formula  space group  system  functional  work function Φ [eV]
AuPb3  I-42m  (100) surface, 9.0 Å film  LDA  4.16
MgHfAs2  R-3m, rhombohedral  (10-10) facet, thickness t = 6.6 Å  HSE06  4.94